DFT results

[DFT (r2SCAN)] ScCuAl5 (P4/mmm): Sc 3d orbital occupancy per atom = 2.2, centroid of the occupied Sc 3d PDOS (EF = 0) = -2.36 eV, Cu 3d orbital occupancy per atom = 9.7, centroid of the occupied Cu 3d PDOS (EF = 0) = -4.84 eV, Al 3p orbital occupancy per atom = 2.2, centroid of the occupied Al 3p PDOS (EF = 0) = -3.97 eV